First-principles data

PET-MAD-S 1.6+D3(BJ) (machine-learned potential) gives In2Sc5N7 [C2/m] a Debye temperature from elastic constants of 715.0 K.
GGA-PBEsol gives a Se-on-Cl substitution in Na2HCl [R-3m] (in-plane biaxial strain of -0.8%, (0001) orientation (pseudocubic {111}), 1-in-7 substitution) a total spin magnetic moment of the cell of 0.999 μB and a largest atomic spin magnetic moment of 0.453 μB.
DFT-LDA gives Ni3Sn2Sb2 [C2/m] a formation energy per atom of -0.14 eV atom⁻¹.
GGA-PBEsol gives zinc-blende ZnSe(110) surface (thickness t = 12.0 Å) an E_surf of 0.41 J m-2. Measurements on it find a surface energy of 0.6 J/m² ((110) face, fracture energy, fracture experiments).
PBE+D3(BJ) gives the (11-20) surface of Si2GeSn [R3m] (8.3 Å film, hydrogen-capped) a CBM depth below vacuum of 3.35 eV.
GGA-PBEsol predicts that Ti2NbCN2(001) surface [Immm] (thickness t = 9.1 Å) has a density of states N(E) averaged over approximately EF ± 0.2 eV of 0.451 states/eV per atom.
WC gives a neutral vacancy on the N sublattice (site 5 of 6) in InAlN2 [P3m1] (36-atom simulation cell) (remark: doubtful: the moment doesn't fit the electron count, so bands are partly filled on this k-mesh) a total spin magnetic moment of the cell of 0.818 μB and a largest atomic spin magnetic moment of 0.125 μB.
PET-OMat-S+D3(BJ) (machine-learned potential) predicts that a neutral vacancy on the Cs sublattice in Cs2PdI6 [Fm-3m] (36-atom supercell, referenced to the pure elements) has a formation energy of 4.30 eV.
SCAN gives Na2Zn2S3(010) surface [P2_1/c] (thickness t = 10.6 Å) a CBM depth below vacuum of 2.32 eV.
PBE+D3(BJ) gives a neutral vacancy on the N sublattice (site 8 of 16) in Si2GeN4 [P1] (28-atom supercell, referenced to the pure elements) (remark: doubtful: it includes the strain energy of another functional's geometry) a formation energy of 4.35 eV.
GGA-PBE predicts that TaAl(11-20) surface [R-3m] (thickness t = 4.4 Å) has a work function Φ of 3.86 eV.
DFT-LDA gives KNa3Se2 [P-4m2] a bulk modulus B0 of 26 GPa.
GGA-PBEsol gives InCu3O2 [R-3m] a density of states N(E) averaged over approximately EF ± 0.4 eV of 0.120 states/eV per atom.
vdW-DF-C09 predicts that a (0001) slab of cobalt (t ≈ 14 Å, outermost Co atoms replaced with Ni) has a calculated Eg of 0.00 eV.
GGA-PBEsol predicts that the (11-20) surface of AuCd [R-3m] (7.5 Å film) has a work function Φ of 4.46 eV.
GGA-PBE gives ZnHfO3 [C2/m] an average electron effective mass of 0.41 m_0.